DFT results

| crystal | symmetry | system | functional | result |
|---|---|---|---|---|
| tetragonal NbKO<sub>3</sub> | - | +1.8% shear, axes [110] and [001] | r2SCAN meta-GGA | energy relative to the unstrained cell -0.128 meV/atom; shear stress 1.258 GPa |
| Mn<sub>2</sub>B (manganese boride) | I4/mcm, #140 | -1.5% [100] uniaxial strain | PET-OMAD-S (machine-learned potential) | energy relative to the unstrained cell 2.441 meV/atom; uniaxial stress, positive in tension -6.220 GPa |
| Ga<sub>2</sub>AsSb | R3m, #160 | +2% (10-10) biaxial strain, out-of-plane dimension fixed | MACE-MPA-0 (machine-learned potential) | energy relative to the unstrained cell 7.832 meV/atom; mean in-plane stress, positive in tension 2.243 GPa |
| CaCu3PdZn2 | Fmm2 | +1.6% biaxial strain in the (001) plane, other dimensions held | GGA-PBEsol | energy relative to the unstrained cell 5.304 meV/atom; mean in-plane stress, positive in tension 3.621 GPa |
| monoclinic HfO<sub>2</sub> | P2<sub>1</sub>/c, #14 | +1.5% shear, axes [010] and [001] | r2SCAN meta-GGA | energy relative to the unstrained cell 0.841 meV/atom; shear stress 1.575 GPa |
| Mg<sub>6</sub>Pb<sub>2</sub>Se<sub>4</sub>Te<sub>3</sub>S | Fmm2, #42 | biaxial ε<sub>∥</sub> = -2%, (001) plane | r2SCAN meta-GGA | energy relative to the unstrained cell 2.752 meV/atom; mean in-plane stress, positive in tension -0.713 GPa |
| tetragonal TiSrO<sub>3</sub> | - | biaxial ε<sub>∥</sub> = -2%, (001) plane | GGA-PBEsol | energy relative to the unstrained cell 10.41 meV/atom; mean in-plane stress, positive in tension -6.937 GPa |
| Ti3Rh2Cu2Al | Pmm2 | +1.6% biaxial strain in the (001) plane | MACE-MPA-0 (machine-learned potential) | energy relative to the unstrained cell 2.906 meV/atom; mean in-plane stress, positive in tension 1.954 GPa |
| TaTi intermetallic | P4/nmm, #129 | biaxial ε<sub>∥</sub> = -3%, (100) plane | EAM (force field) | energy relative to the unstrained cell 11.97 meV/atom; mean in-plane stress, positive in tension -3.431 GPa |
| In<sub>7</sub>P<sub>5</sub>As<sub>2</sub> | I-4m2, #119 | biaxial ε<sub>∥</sub> = +4.5%, (100) plane | GGA-PBEsol | energy relative to the unstrained cell 38.20 meV/atom; mean in-plane stress, positive in tension 4.943 GPa |
| Hf2O3 | C2/m | +0.75% uniaxial strain along [010] | PET-OMAD-S (machine-learned potential) | energy relative to the unstrained cell 0.501 meV/atom; uniaxial stress, positive in tension 1.634 GPa |
| β-MoSi<sub>2</sub> | P6<sub>2</sub>22, #180 | +1.5% [0001] uniaxial strain | SevenNet-0 (machine-learned potential) | energy relative to the unstrained cell 0.479 meV/atom; uniaxial stress, positive in tension 0.656 GPa |
| Nb<sub>7</sub>Mo intermetallic | P4/mmm, #123 | +1.5% (110) biaxial strain, out-of-plane dimension fixed | PET-MAD-S 1.6 (machine-learned potential) | energy relative to the unstrained cell 5.795 meV/atom; mean in-plane stress, positive in tension 3.493 GPa |
| SnPb<sub>4</sub>S<sub>3</sub>Se<sub>2</sub> | I4/mmm, #139 | biaxial ε<sub>∥</sub> = +1.2%, (110) plane | GGA-PBEsol | energy relative to the unstrained cell 3.346 meV/atom; mean in-plane stress, positive in tension 1.670 GPa |
| MgHg5Te6 | P3m1 | +1.5% uniaxial strain along [11-20], other dimensions held | PBEsol+D3(BJ) | energy relative to the unstrained cell 1.818 meV/atom; uniaxial stress, positive in tension 1.157 GPa |
| anti-ThCr2Si2-type BiGd<sub>2</sub>O<sub>2</sub> | - | +3% shear, axes [001] and [100] | PET-OMat-S (machine-learned potential) | energy relative to the unstrained cell 1.424 meV/atom; shear stress 0.724 GPa |